{"compound": "La-Cu-Al-Ga compound La₂Cu₂Al₅Ga", "space_group": "Amm2", "method": "DFT-PBEsol", "longitudinal acoustic velocity (polycrystalline average) [km/s]": 5.603, "vt (polycrystal) [km/s]": 3.320, "Debye temperature ΘD from the average sound velocity [K]": 410.0}
{"compound": "Ba3VO5", "space_group": "I4/mcm", "system": "neutral Ba interstitial, 36-atom cell", "method": "r²SCAN+D3(BJ)-ATM", "theoretical HOMO-LUMO gap [eV]": 0.167}
{"compound": "Y3PSb2", "space_group": "I4/mmm", "system": "(100) surface, 10.5 Å film", "method": "DFT (LDA)", "remark": "doubtful: it includes the strain energy of another functional's geometry", "surface energy γ [J/m²]": 1.28}
{"compound": "tantalum selenide Ta₂Se", "space_group": "P4/nmm", "system": "point defect Rh_Ta (14-fold site), 1 of 16 replaced", "method": "optB88-vdW", "mean density of states in a window of roughly ±0.4 eV centred on EF [states/eV per atom]": 0.645}
{"compound": "La2HfZrPt2", "space_group": "Ibam", "system": "(001) surface, 7.0 Å film", "method": "PET-MAD-S 1.6 (machine-learned potential)", "surface energy γ [J/m²]": 1.36}
{"compound": "hafnium niobium cobalt silicide HfNbCoSi₂", "space_group": "C2/m", "system": "(010) face, 5.7 Å slab", "method": "DFT-r2SCAN", "nearest-neighbor distance averaged over all atoms [Å]": 2.383, "slab thickness d between the centres of the outermost atoms [Å]": 4.200, "min. internuclear distance [Å]": 2.119}
{"compound": "silver bismuth oxide Ag₂BiO₃", "space_group": "Pnn2", "system": "point defect Br_O (site 1 of 3), 1 of 12 replaced", "method": "DFT (LDA)", "remark": "doubtful: it includes the strain energy of another functional's geometry", "energy of substitution [eV]": 0.48}
{"compound": "CdSiSb2", "system": "(110) film, about 9 Å thick (on the ordered crystal's own axes)", "method": "DFT-r2SCAN", "conduction band minimum below the vacuum level [eV]": 4.49}